Crystal	Space group	Case	Functional	Remark	Highest phonon wavenumber at q = 0 (without LO–TO splitting) [cm⁻¹]
BaMgOPo	P63mc	+2% biaxial strain in the (0001) plane	GGA-PBEsol	without LO-TO splitting	616